A (10-10) slab of NiPd2Sb6 in P-31m (22.9 Å film) was studied in r2SCAN, where its γ_surf equals 0.72 J m-2. Within r2SCAN, a Pd_{Ir} center (4-fold site) in Ir5MnMg2B2 in P4/mbm (1 in 20) (remark: not the ground state) is found to have a cell parameter a of 9.421 Å, a lattice parameter c of 2.926 Å, a mean dopant–neighbour distance over the 4 closest atoms of 2.277 Å and a volume change per atom of 0.356 %. A neutral Mn-on-Al antisite (next to 9 Al and 2 Co) in MnCoAl12 in Amm2 (42-atom cell) was studied in r2SCAN (remark: doubtful), where its electronic density of states near the Fermi level (within about 0.4 eV) equals 0.305 states/eV per atom, its spin polarization ratio near the Fermi energy equals -5.68 %, its net spin magnetisation per cell equals 4.323 μ_B and its maximum spin magnetic moment on a single atom equals 3.681 μ_B. Within PBEsol, a Mg_{Cu} center in SnHgCu2S2Te2 in C2 (1 in 8) is found to have an energy of substitution of -1.22 eV. Within PBEsol, a (001)-oriented film of NiCo2 (about 10 Å thick ({100} on the underlying cubic axes)) is found to have a work function Φ of 4.81 eV. GaInCdSiAs4 in I-4 was studied in PET-OMat-S (machine-learned potential), where its modulus of rigidity (Hill average) equals 30.47 GPa, its aggregate Young's modulus Y (VRH) equals 77.19 GPa, its highest Γ-point phonon frequency of the simulation cell equals 355.7 1/cm, its CdIn2SiAs4–CdGa2SiAs4 mixing energy (I-42m endmembers as reference) equals -0.808 meV/atom, its isotropic Poisson ratio (VRH) equals 0.267 and its polycrystalline longitudinal sound velocity equals 4.356 km/s. Within HSE06, a neutral V_{W} center in Pt5W in Cmmm (36-atom cell) is found to have an electronic density of states near the Fermi level (within about 0.4 eV) of 0.675 states/eV per atom. A (001)-oriented film of Mo2Nb2Zr (about 9 Å thick (on the ordered crystal's own axes), with W for the outermost Mo) was studied in v2-sregTM, where its electronic density of states near the Fermi level (within about 0.2 eV) equals 1.141 states/eV per atom. Within r2SCAN, a (10-10)-oriented film of ReBe2 (about 11 Å thick) is found to have a work function Φ of 4.58 eV. Within r2SCAN, a (11-20) film of Ru2Co2NiAl5 (about 8 Å thick (on the ordered crystal's own axes), with Si for the outermost Al) is found to have a net spin moment of 0.15 μB per atom. A (101) slab of Ag2Gd in I4/mmm (13.7 Å film) was studied in r2SCAN, where its electronic density of states near the Fermi level (within about 0.2 eV) equals 0.583 states/eV per atom, its spin polarization ratio near the Fermi energy equals 9.08 % and its maximum spin magnetic moment on a single atom equals 7.325 μ_B. Within PBEsol, FeCoPt2 in I4/mmm is found to have a compression modulus of 243 GPa. Within HSE12s, a (001) slab of Sn6Rh4Ba in I-42m (14.4 Å film) (remark: doubtful: it includes the strain energy of another functional's geometry) is found to have a γ_surf of 1.02 J m-2. A (110) slab of Ga2Ni4Y2Sr in C2/m (7.6 Å film) was studied in vdW-DF2 (remark: doubtful: it includes the strain energy of another functional's geometry), where its γ_surf equals 0.99 J m-2. An Ir_{Zr} center in t-ZrO2 (1 in 16) was studied in HSEsol, where its calculated maximum gap around the Fermi energy equals 2.173 eV, its calculated gap between the highest occupied and lowest unoccupied levels equals 2.173 eV, its net spin magnetisation per cell equals 1 μ_B and its maximum spin magnetic moment on a single atom equals 0.585 μ_B. In the lab, undoped ZrO2 (tetragonal, P42/nmc) shows a band gap of 5.8 eV. Within r2SCAN, Al2CuCoRh2Ti2 in P-4m2 is found to have a cell parameter a of 4.247 Å and a lattice parameter c of 6.025 Å. Within PET-MAD-S 1.6 (machine-learned potential), Ti4GaC2Se in P-6m2 is found to have a compression modulus of 140 GPa. Th2NBiO in I-4m2 was studied in PBEsol, where its volume per atom equals 21.1 A^3/atom. Sn3AuCuAg2Pd5 in Cm was studied in r2SCAN, where its electronic density of states near the Fermi level (within about 0.4 eV) equals 0.355 states/eV per atom and its Pd5Ag2Cu2Sn3–Pd5Ag2Au2Sn3 mixing energy (Imm2 endmembers as reference) equals -0.551 meV/atom. Hf substituting for Bi in BiBO3 in P21/c (1 in 8) was studied in r²SCAN+D3(BJ)-ATM, where its energy of substitution equals -4.93 eV. A neutral Ta_{Mo} center (site 2 of 2) in Mo2WTaN4 in C2 (24-atom cell) was studied in r2SCAN, where its average outward breathing displacement of the defect's nearest neighbours equals -0.025 Å and its displacement d_max of the most displaced host atom equals 0.036 Å. AlIn2TeSe2 in Cm was studied in rev-vdW-DF2, where its heat of formation equals -0.46 eV/atom. A Zr_{Ta} center in ZnFe4Ta in F-43m (1 in 4) was studied in PBEsol, where its energy of substitution equals -0.36 eV. A (101) slab of GaPt3 in I4/mcm (9.0 Å film) was studied in TM (remark: doubtful: it includes the strain energy of another functional's geometry), where its γ_surf equals 2.02 J m-2.